4H-metallic silver, -2% [112̄0] uniaxial strain
functional: MEAM (force field)
elastic strain energy: 2.312 meV per atom
uniaxial stress (tension positive): -2.316 GPa

ZnCu₆Ni (P4/mmm), +1.5% (001) biaxial strain
functional: SevenNet-0 (machine-learned potential)
elastic strain energy: 1.569 meV per atom
mean in-plane normal stress in the tension-positive convention: 1.320 GPa

IrUSi (Pnma), +0.5% (001) biaxial strain
functional: MACE-MPA-0 (machine-learned potential)
elastic strain energy: 0.413 meV per atom
mean in-plane normal stress in the tension-positive convention: 0.723 GPa

Pd₄SrO₈ (R3̄m), +3% (0001) biaxial strain
functional: r²SCAN
remark: doubtful
elastic strain energy: 18.00 meV per atom